NbGeW2Si2 (Amm2) by HSE => formation enthalpy 0.11 eV atom⁻¹
CoPdAu2Sn4 (C2/m, no. 12), -2.4% biaxial strain in the (100) plane by SevenNet-l3i5 (machine-learned potential) => E_strained − E_unstrained 9.548 meV atom⁻¹, mean biaxial stress (tension positive) -2.894 GPa
CsGeO6Cl (P312, no. 149), +0.8% uniaxial strain along [11-20] by HSE => computed min. direct gap 4.336 eV, E_strained − E_unstrained 0.417 meV atom⁻¹, uniaxial stress (+ tensile, − compressive) 1.327 GPa
Lu2IrCrO8 (Cmmm) by vdW-DF-cx => DOS near EF (about ±0.4 eV) 0.467 states/eV per atom, degree of spin polarisation around EF 21.73 %, max. atomic spin moment ms 1.361 μB